Simulation summary

Q: What does HSE give for In on Hf's site next to interstitial H in monoclinic HfO2 (space group P21/c) (charge +1, spin 1/2, about C1 symmetry, nucleus: Hf with 7 O at 2.07 to 2.20 Å, 2.07 Å from the atom with the most spin) (remark: the isotropic part lacks core polarization)?
A: The isotropic component of the ¹⁷⁷Hf hyperfine tensor is -22.5 MHz and the dipolar ¹⁷⁷Hf hyperfine coupling constant T (A∥ = a_iso + 2T) is 0.74 MHz.